Computed values

Cl atom transfer from adsorbed AlCl3 to the Al-terminated Al3Ti(110) surface, leaving AlCl2* by RPBE//rev-vdW-DF2 → Ea from the adsorbed reactant 0.25 eV, ETS relative to the gas-phase reactant -0.97 eV